Formula, Symmetry, System, Functional, Remark, Result
In2ZnMgAs2Se2, Pm, -, r²SCAN, -, enthalpy of mixing ΔH_mix from the R3m end members ZnInAsSe and MgInAsSe 3.013 meV per atom
(010)-oriented Ni5Ir surface, Amm2, film 6.4 angstroms in thickness, HSE, "doubtful: the k-mesh, or the interpolation on it, may be too coarse", vacuum work function 4.2 eV
Hf6PtSe2, P-62m, "(10-10) surface, 12.8 Å film", r²SCAN, -, vacuum work function 3.8 eV
(010)-oriented orthorhombic BeSiN2 surface, Pna21, film 11.5 angstroms in thickness, HSE, -, surface energy per unit area 2.6 J/m2
Ag4Pt, R-3m, "Zn-on-Ag substitution (Zn_Ag) (next to 12 Ag), substituted fraction x = 1/28", GGA-PBEsol, -, average DOS within approximately ±0.4 eV of the Fermi level 0.334 states/eV per atom
(100)-oriented TaAsO5 surface, P4/n, film 16.6 angstroms in thickness, HSE, -, calculated energy band gap 4.3 eV
Y2CuAl3, P3m1, "(11-20) surface, 8.9 Å film", r²SCAN, -, average distance from each atom to its closest neighbor 2.699 Å; z_max − z_min of the slab's atomic positions 7.101 Å; minimum distance between any two atoms 2.477 Å
wolframite-type WMgO4, -, "Ni-on-Mg substitution (Ni_Mg), substituted fraction x = 1/8", vdW-DF2, -, net spin magnetisation per cell 2 μB; highest spin magnetic moment among all atomic sites 1.567 μB
stannite Cu2HgSiTe4, I-42m, "Ta substituting for Hg, 1 in 5", HSE, "doubtful: a missing or small moment may come from starting with too little spin, or none", net spin magnetisation per cell 1 μB; highest spin magnetic moment among all atomic sites 1.014 μB
WAlO4, C2/m, "Zn substituting for Al, 25% Zn", r²SCAN, -, lattice parameter a 9.167 Å; lattice parameter b 5.802 Å; lattice parameter c 4.583 Å; ⟨d⟩ from the doped site to its 6 NNs 2.028 Å; volume change per atom 2.545 %
PtFe8, I4/mmm, -, GGA-PBEsol, -, lowest zone-centre optic mode frequency (negative when imaginary) 100.4 cm-1
ZnRu2Cr, P4/mmm, -, GGA-PBEsol, -, elastic tensor component C33 284.8 GPa; elastic tensor component C44 139.1 GPa; Poisson's ratio (Voigt–Reuss–Hill average) 0.344
Au3Ag2In3, P63/mcm, "Zn substituting for Ag, 1 in 8", BEEF-vdW, -, average DOS within approximately ±0.4 eV of the Fermi level 0.295 states/eV per atom
GaMg3Ca2, R-3m, "neutral antisite Ga on the Mg sublattice (Ga_Mg), supercell size: 24 atoms", HISS, -, average DOS within approximately ±0.4 eV of the Fermi level 0.447 states/eV per atom
(110)-oriented zircon-type VScO4 surface, I41/amd, film 12.0 angstroms in thickness, r²SCAN, -, surface energy per unit area 0.9 J/m2
(11-20)-oriented NiRhRu4 surface, P3m1, film 5.3 angstroms in thickness, r²SCAN, "doubtful: the cells may be in different spin or electronic states, so their differences needn't come from the stated change", vacuum work function 4.5 eV
(010)-oriented Al2Ga2InSb5 surface, Cm, film 8.8 angstroms in thickness, HSE, -, E_vac − E_CBM 3.8 eV
(100)-oriented Ru5Nb2Ta surface, Pbam, film 13.5 angstroms in thickness, r²SCAN, -, average distance from each atom to its closest neighbor 2.574 Å; z_max − z_min of the slab's atomic positions 12.41 Å; minimum distance between any two atoms 2.414 Å
(11-20)-oriented RhTeS2 surface, R-3m, film 5.3 angstroms in thickness, SevenNet-l3i5 (machine-learned potential), -, surface energy per unit area 0.5 J/m2
MnCrO2F2, Cmmm, -, LDA, -, average DOS within approximately ±0.4 eV of the Fermi level 0.305 states/eV per atom; spin polarization around the Fermi energy 97.57 %; highest spin magnetic moment among all atomic sites 4.045 μB
Al2Pt3Sc, P63/mmc, -, GGA-PBEsol, -, average DOS within approximately ±0.4 eV of the Fermi level 0.292 states/eV per atom
SrBiO2Br, P21/m, -, PBEsol+U, -, calculated widest band gap in the vicinity of the Fermi level 3.521 eV; calculated HOMO-LUMO gap 3.521 eV
(100)-oriented Ga2Y4O surface, I4/mmm, film 4.5 angstroms in thickness, r2SCAN+D3(BJ), -, ionization potential 2.7 eV
(110)-oriented GaCo2Nb surface, Fm-3m, film 6.2 angstroms in thickness, PBEsol+DMFT, -, largest screened d-shell local moment in the paramagnetic phase 0.275 μB; maximum equal-time d-shell moment 1.745 μB; quasiparticle mass enhancement factor m*/m_b 1.415
Ge2PtSe2Te2, C2/m, "atomically thin sheet, 1 layer thick", TASK, -, E_vac − E_CBM 4.3 eV
Fe6ScGe4, R-3m, "Sb-on-Ge substitution (Sb_Ge) (10-fold site), substituted fraction x = 1/16", GGA-PBEsol, not the ground state, average DOS within approximately ±0.4 eV of the Fermi level 1.014 states/eV per atom; spin polarization around the Fermi energy -38.66 %; net spin magnetisation per cell 39.17 μB; highest spin magnetic moment among all atomic sites 1.808 μB
Ni3Pt, Cmmm, "neutral antisite Ni on the Pt sublattice (Ni_Pt), supercell size: 32 atoms, chemical potential limit: Ni-rich", r²SCAN, -, energy of formation 0.1 eV
Ag4Pd5Mg, P4/mmm, -, r²SCAN, -, enthalpy of formation -0.2 eV/atom
ScNa2SbSe2S2, P2/m, -, r²SCAN, -, hole conductivity effective mass (directional harmonic mean) 0.371 m₀; G_H 30.85 GPa; VRH-averaged elastic modulus E 75.92 GPa; Poisson's ratio (Voigt–Reuss–Hill average) 0.231; longitudinal sound velocity v_l (polycrystalline) 4.738 km/s; polycrystalline transverse sound velocity 2.804 km/s
LaCoNiAs2, -, "(100) film, about 8 Å thick", r²SCAN, doubtful, vacuum work function 4.0 eV
Cs4IrS2O2, P-1, -, GGA-PBEsol, -, V/N 29 Å³ per atom
GaY2Si2, -, "(100) surface slab, thickness ≈ 8 Å, indices referred to the ordered cell, Tb substituted for the outermost Y", GGA-PBEsol, -, vacuum work function 3.5 eV